Computed values

| formula | space group | theory | reflectivity (450 nm) [%] | reflectivity (550 nm) [%] | reflectivity (633 nm) [%] | reflectivity (650 nm) [%] |
|---|---|---|---|---|---|---|
| Sr<sub>2</sub>SnSi | No. 38 | DFT (r2SCAN) | 42 | 45 | 39 | 38 |